Calculated properties

According to HISS, an O vacancy near the interface of amorphous Al2O3 on amorphous SiO2 (0.5 Å into the amorphous SiO2 from interface 1) (remark: one site in one model; one charge is only metastable; the defect moves or rebonds away from this site; the same calculation in HSE06 missed its lab check) has an ε(0/-1) − E_VBM, a-Al2O3 of 7.20 eV.

According to DFT-HSE06, an O monovacancy near the interface of Al2O3-capped, As-terminated GaAs(001) (depth 1.8 Å into a-Al2O3 above interface 1, the upper GaAs(001) face with As termination, bonded to 3 Al) (remark: one site in one model; one charge is only metastable; the glass itself may hold the carrier; this method missed its lab check) has an ε(0/-2) − E_VBM, a-Al2O3 of 5.42 eV, a CTL (0/-2) depth below the a-Al2O3 CBM of 0.01 eV, a -1/-2 CTL relative to the GaAs VBM of 1.42 eV, an energy from the -1/-2 defect transition level up to the GaAs CBM of -0.17 eV, an ε(-1/-2) − E_VBM, a-Al2O3 of 5.38 eV and a CTL (-1/-2) depth below the a-Al2O3 CBM of 0.06 eV.